Computed values

H-terminated Si(111) (one H per surface Si atom), etch step (*Si)SiBr3 + HBr(g) → *SiH + SiBr4(g) (HBr breaking the last Si-Si back bond; once the site has reacted with 2 HBr), cell area 1.15 nm² | r2SCAN+rVV10 (remark: may include the relief of strain in an etched pit) | ZPE contribution to the overall reaction energy (reactants and products both separated) 0.06 eV